monoclinic In3GaN4 (Pm), +0.75% biaxial strain in the (001) plane
functional: PBE
energy relative to the unstrained cell: 1.120 meV/atom
mean in-plane stress, positive in tension: 1.690 GPa

cubic Tl2SiF6 (thallium hexafluorosilicate) (Fm-3m), -2% biaxial strain in the (111) plane
functional: PBEsol
energy relative to the unstrained cell: 1.321 meV/atom
mean in-plane stress, positive in tension: -0.594 GPa

orthorhombic Zn2SSe (Pmn2_1), -0.8% biaxial strain in the (010) plane
functional: PBE+D3(BJ)
energy relative to the unstrained cell: 1.060 meV/atom
mean in-plane stress, positive in tension: -0.981 GPa

monoclinic Sr4CuCoN4 (C2/m), +0.5% biaxial strain in the (001) plane
functional: PBEsol
energy relative to the unstrained cell: 0.304 meV/atom

RhCuAl2 (P4/mmm), -1% biaxial strain in the (001) plane
functional: PET-OMAD-S (machine-learned potential)
energy relative to the unstrained cell: 1.012 meV/atom
mean in-plane stress, positive in tension: -1.264 GPa

monoclinic Y6ScGaN8 (C2/m), -3% uniaxial strain along [010]
functional: PBEsol
energy relative to the unstrained cell: 11.51 meV/atom
uniaxial stress, positive in tension: -9.293 GPa

monoclinic GeSi3O8 (C2), -1.6% biaxial strain in the (001) plane
functional: rigid-ion Morse (force field)
energy relative to the unstrained cell: 1.058 meV/atom
mean in-plane stress, positive in tension: -0.786 GPa

orthorhombic ScHf2Nb (Pmm2), -3% biaxial strain in the (001) plane
functional: SevenNet-0 (machine-learned potential)
remark: doubtful: it relaxed to a cell whose proportions differ from the given one's by over 8%
energy relative to the unstrained cell: 6.797 meV/atom
mean in-plane stress, positive in tension: -1.466 GPa